rigid-ion Morse (force field) gives tetragonal Ba2ZrGeO6 in P4/mmm an incompressibility of 184 GPa.

DFT (r2SCAN) gives Cs4RbAuO2Te in P4/mmm (on the lattice of Cs4RbAuO2Se) an incompressibility of 24 GPa.

PET-OMat-S (machine-learned potential) predicts that tetragonal MnAu9Co2 in P4/mmm has an incompressibility of 127 GPa.

DFT (PBEsol) predicts that Zr2Ti2Au in Cmmm has an incompressibility of 119 GPa.

PET-OMat-S (machine-learned potential) predicts that monoclinic La6P2SbAs3 in Cm has an incompressibility of 63 GPa.

MACE-MPA-0 (machine-learned potential) gives rhombohedral CsMoBr6 in R-3m an incompressibility of 8 GPa.

hybrid DFT (HSE06) predicts that TaTe3Se in Ama2 has an incompressibility of 43 GPa.

SevenNet-l3i5 (machine-learned potential) gives rhombohedral FeNiF6 in R-3 an incompressibility of 25 GPa.

MACE-MPA-0 (machine-learned potential) gives Co4Pd5In in P4/mmm an incompressibility of 164 GPa.

rVV10 predicts that monoclinic ordered Mg2SI1.5Br0.5 in Cm has an incompressibility of 29 GPa.

DFT (PBEsol) gives orthorhombic TaWIrNi5 in Amm2 an incompressibility of 275 GPa.

SevenNet-l3i5 (machine-learned potential) gives orthorhombic ordered Y3RhAl2.5Ga0.5Ge2 in Amm2 an incompressibility of 95 GPa.

DFT (PBEsol) predicts that Hg3Mg3SSe5 in P3m1 has an incompressibility of 50 GPa.

CHGNet 0.3.0 (machine-learned potential) predicts that anti-ReO3-type Na3N has an incompressibility of 33 GPa.

PET-OMat-S (machine-learned potential) predicts that rhombohedral Hf3Cu2AgS8 in R-3m has an incompressibility of 75 GPa.

DFT (LDA) predicts that tetragonal Y2Co5Sb2 in P4/mmm has an incompressibility of 131 GPa.

PET-MAD-S 1.6 (machine-learned potential) predicts that triclinic In4Hf2WO12 in P1 has an incompressibility of 187 GPa.

DFT (PBEsol) predicts that hexagonal TaCrPt6 in P-6m2 has an incompressibility of 275 GPa.

DFT (PBEsol) gives rhombohedral TaW2N3 in R32 an incompressibility of 390 GPa.

DFT (r2SCAN) predicts that orthorhombic Ba2VO3H in Immm has an incompressibility of 100 GPa.

rVV10 predicts that triclinic BiSb3P4O4 in P1 has an incompressibility of 20 GPa.

MACE-MPA-0 (machine-learned potential) predicts that Ce2Rh3Al in R-3m (on the lattice of La2Rh3Al) has an incompressibility of 99 GPa.

DFT (PBEsol) gives tetragonal YRhC in P4_2/mmc an incompressibility of 150 GPa.

HSE12 predicts that cubic ScCuZnAl in F-43m has an incompressibility of 99 GPa.

DFT (r2SCAN) predicts that monoclinic NaHSe in P2_1/m has an incompressibility of 20 GPa.

PET-OMat-S (machine-learned potential) gives rhombohedral HfV3O6 in R-3 an incompressibility of 150 GPa.

PET-OMat-S (machine-learned potential) gives monoclinic VMoFe2As4 in Pm an incompressibility of 128 GPa.

DFT (r2SCAN) gives hexagonal ordered NaZnGe0.5Sn0.5 in P-6m2 (constrained to the Sr2Zn2GeSn lattice) an incompressibility of 13 GPa.

PBEsol+U gives rhombohedral CaNiBr6 in R-3 an incompressibility of 40 GPa.

DFT (PBEsol) predicts that orthorhombic Lu3CP in Cmcm (constrained to the Sc3CP lattice) has an incompressibility of 164 GPa.

PET-MAD-S 1.6 (machine-learned potential) predicts that TiCdMg2 in P4/mmm has an incompressibility of 63 GPa.

DFT (LDA) gives cubic BaTaO3 in Pm-3m an incompressibility of 212 GPa.